Within DFT-PBE, ruthenium oxide(001) (P42/mnm) (d_slab = 4.6 Å) is found to have a DOS near E_F (about ±0.2 eV) of 0.744 states/eV per atom.
Within DFT-PBE, a (001) slab of elemental silver (approx. thickness 10 Å, Au instead of the outermost Ag) is found to have a DOS near E_F (about ±0.2 eV) of 0.278 states/eV per atom.
Na2Zn (I4/mcm) was studied in DFT-r2SCAN, where its DOS near E_F (about ±0.2 eV) equals 0.407 states/eV per atom.
MgScPtSi(10-10) (P63mc) (d_slab = 11.2 Å) was studied in DFT (LDA), where its DOS near E_F (about ±0.2 eV) equals 0.360 states/eV per atom.